{"formula": "BaSr3Pd", "sg": "No. 107", "case": "(100) facet, d_slab = 12.1 Å", "xc": "r2SCAN+SOC", "vacuum work function [eV]": 2.48}
{"formula": "HfNb2C3", "sg": "P-3m1", "case": "(10-10) surface, 11.0 Å film", "xc": "r2SCAN+SOC", "vacuum work function [eV]": 4.22}
{"formula": "MgYPd4Sn2", "sg": "No. 166", "case": "(11-20) facet, d_slab = 11.5 Å", "xc": "SG4", "vacuum work function [eV]": 3.78}
{"formula": "Pd8ZnIn2", "case": "(110) film, about 12 Å thick (on the ordered crystal's own axes), with Tl for the outermost In", "xc": "r2SCAN meta-GGA", "vacuum work function [eV]": 4.38}
{"formula": "CaIrPtSi2", "sg": "No. 129", "case": "(100) facet, d_slab = 6.1 Å", "xc": "r2SCAN meta-GGA", "vacuum work function [eV]": 4.11}
{"formula": "YScSb", "sg": "No. 129", "case": "(100) facet, d_slab = 4.3 Å", "xc": "r2SCAN+SOC", "vacuum work function [eV]": 3.41}
{"formula": "WTiO4", "sg": "No. 109", "case": "(110) facet, d_slab = 4.7 Å", "xc": "r2SCAN meta-GGA", "vacuum work function [eV]": 4.92}
{"formula": "Ti3ZnAl", "sg": "No. 63", "case": "(010) facet, d_slab = 10.3 Å", "xc": "HSE12", "vacuum work function [eV]": 4.12}
{"formula": "VPd2Zn", "sg": "P4/mmm", "case": "(110) surface, 3.9 Å film", "xc": "r2SCAN+D3(BJ)", "vacuum work function [eV]": 4.54}
{"formula": "SrPd2Al", "sg": "No. 59", "case": "(010) facet, d_slab = 10.3 Å", "xc": "DFT-LDA", "vacuum work function [eV]": 3.74}
{"formula": "iron monoboride", "sg": "No. 63", "case": "(100) facet, d_slab = 8.5 Å", "xc": "DFT (PBEsol)", "vacuum work function [eV]": 4.74, "observed": "FeB (Pnma): work function 3.6 eV"}
{"formula": "VMo2", "sg": "No. 63", "case": "(010) facet, d_slab = 6.5 Å", "xc": "HSE06 hybrid DFT", "vacuum work function [eV]": 4.77}